DFT results

At the r²SCAN level, ordered AlSb$_{0.5}$As$_{0.5}$ (P4/mmm) shows a unit-cell parameter a of 3.914 Å, a cell length c of 5.487 Å, a theoretical density of 4.952 g/cm³, a ⟨d$_{NN}$⟩ of 2.744 Å, a minimum distance from Al to its nearest neighbors of 2.744 Å and a longest Al–neighbour distance in the first coordination sphere of 2.767 Å.
At the r²SCAN level, ordered PbSe$_{0.6}$Te$_{0.4}$ (C2/m) shows a unit-cell parameter a of 14.79 Å, a b lattice parameter of 4.467 Å, a cell length c of 10.97 Å, a theoretical density of 8.042 g/cm³, a ⟨d$_{NN}$⟩ of 3.109 Å and a conventional-cell β of 119.5 degrees.
At the PBEsol level, MgSr (Pmma) shows a unit-cell parameter a of 5.840 Å, a b lattice parameter of 4.128 Å, a cell length c of 5.840 Å, a theoretical density of 2.640 g/cm³, a ⟨d$_{NN}$⟩ of 3.576 Å and a Sr–neighbour distance averaged over the 8 closest atoms of 3.576 Å.
According to r²SCAN, ZrHfAsN (R3m) has a unit-cell parameter a of 3.427 Å, a cell length c of 18.39 Å, a theoretical density of 9.549 g/cm³, a ⟨d$_{NN}$⟩ of 2.399 Å and a N–neighbour distance averaged over the 6 closest atoms of 2.325 Å.